Computed values

According to HSE06, Zr3CrSe6 (space group No. 148) has a largest spin moment on one atom of 3.897 μB.
According to HSE06+D3, CoSi4O10 (space group P4/ncc) has a largest spin moment on one atom of 2.245 μB.
According to PBEsol, Li2InNiF8 (space group No. 65) has a largest spin moment on one atom of 0.793 μB.
According to PBEsol, HfV2Te4 (space group No. 8) has a largest spin moment on one atom of 2.040 μB.
At the r²SCAN level, MnBAsO (space group Pmc21) (at 12 GPa) shows a largest spin moment on one atom of 3.462 μB.
According to HSE06, FeIn2SnO6 (space group R-3) (spins ferromagnetic) has a largest spin moment on one atom of 3.686 μB.
According to LMBJ, Ca2OsBiO6 (space group No. 148) has a largest spin moment on one atom of 2.443 μB.
At the r²SCAN level, Mg2VO3 (space group No. 71) (under uniaxial strain of -1% in the [010] direction) shows a largest spin moment on one atom of 2.516 μB, an energy relative to the unstrained cell of 1.070 meV/atom and a uniaxial stress, positive in tension of -3.472 GPa.